Simulation summary

Pb2Cd2SnSe5 in P-1 (at 1 GPa) was studied in r2SCAN, where its volume per atom equals 26.0 A^3/atom.
Ba2PBr in R-3m was studied in SevenNet-l3i5 (machine-learned potential) (remark: without LO-TO splitting), where its maximum zone-center phonon frequency (no LO-TO splitting) equals 196 cm^-1.
Within r2SCAN, Tl2WF6 in P-3m1 (on the lattice of Tl2CrF6) is found to have an average DOS within approximately ±0.2 eV of the Fermi level of 1.728 states/eV per atom.
Within TPSSh, C6H7ClO3 in #1 is found to have a calculated electronic band gap of 6.31 eV.
Within mBEEF, BaYSe2Cl in P4/mmm is found to have a formation energy per atom of -2.24 eV/atom.
CsTlCu2I4 in #23 was studied in PET-MAD-S 1.6+D3(BJ) (machine-learned potential), where its volume per atom equals 39.0 A^3/atom.
When unstrained SnS (orthorhombic, Pnma) is measured, the smallest direct gap is 1.3 eV (bulk). α-SnS (+1.6% biaxial (001) strain at constant perpendicular cell length) was studied in LC-ωPBE, where its calculated lowest direct bandgap equals 6.140 eV.
KBaBi in #189 was studied in AM05 (remark: doubtful: the gap is so narrow that the bands may be inverted), where its electron effective mass equals 0.07 m0.
RuBiO3 in Pm-3m was studied in r2SCAN, where its average DOS within approximately ±0.4 eV of the Fermi level equals 0.794 states/eV per atom.
Within SevenNet-l3i5 (machine-learned potential), Ba2SiGeTe6 in P-1 (P-1 order with 100% unlike pairs) is found to have a volume per atom of 39.4 A^3/atom.
Zr3SiO8 in #121 was studied in DD-RSH-CAM, where its calculated lowest direct bandgap equals 7.192 eV.
Fe2Ni9Pb in P4/mmm was studied in MACE-MPA-0 (machine-learned potential), where its min. optical phonon freq. at Γ (imag. as negative) equals 76.46 cm^-1.
Na6O2ClBr in Cmmm was studied in PBEsol, where its polycrystalline shear modulus in the Voigt-Reuss-Hill approximation equals 23.15 GPa, its aggregate Young's modulus Y (VRH) equals 56.78 GPa, its VRH Poisson's ratio equals 0.227, its speed of sound (longitudinal, polycrystalline) equals 5.044 km s⁻¹ and its transverse wave speed cT in a polycrystalline solid equals 2.999 km s⁻¹.
Pd5AuAgIn5 in #8 (in the Ni5AuAgIn5 lattice) was studied in PBEsol, where its average DOS within approximately ±0.4 eV of the Fermi level equals 0.328 states/eV per atom.
RuCuP in #216 was studied in HSE06 (remark: doubtful: it includes the strain energy of another functional's geometry), where its formation energy per atom equals -0.30 eV/atom.
Ga6AlAsSb6 in Imm2 was studied in PET-OMAD-S (machine-learned potential), where its θD from elastic constants equals 249.8 K.
Within PBEsol+DMFT, WMoCo in #156 is found to have a largest screened d-shell local moment in the paramagnetic phase of 0.503 μB, a maximum instantaneous local moment of a d shell of 1.766 μB and a quasiparticle mass renormalisation of 1.519.
NbSiC2 in P63mc was studied in r2SCAN, where its density ρ equals 4.886 g/cm3, its average nearest-neighbor distance equals 1.959 Å, its cell parameter a equals 3.219 Å, its unit-cell edge length c equals 10.98 Å and its mean distance d_avg of the 4 nearest atoms from the Nb site equals 2.083 Å.
Within r2SCAN, Y6As2P3Te in #12 (in the La6As2P3Te lattice) is found to have a θD from elastic constants of 300.7 K.
Within PBEsol, Ta5Mo in #65 (12 GPa) is found to have an average DOS within approximately ±0.2 eV of the Fermi level of 1.055 states/eV per atom.
In8P7As in #42 was studied in MGGAC, where its electron effective mass equals 0.11 m0.
Pt2GeSn in #43 was studied in PET-OMat-S (machine-learned potential), where its B0 equals 122 GPa.
Within PBEsol, MnCo4Ge6 in #121 (remark: without LO-TO splitting) is found to have a maximum zone-center phonon frequency (no LO-TO splitting) of 351 cm^-1.
Within SevenNet-0 (machine-learned potential), Y3IrCuNiAl3 in #189 is found to have a polycrystalline shear modulus in the Voigt-Reuss-Hill approximation of 21.22 GPa, an aggregate Young's modulus Y (VRH) of 59.06 GPa, a maximum zone-centre phonon frequency ω_max of the modelled cell of 299.2 cm^-1, an E − E(P-6 ordering) of -1.033 meV per atom, a VRH Poisson's ratio of 0.392 and a speed of sound (longitudinal, polycrystalline) of 4.315 km s⁻¹.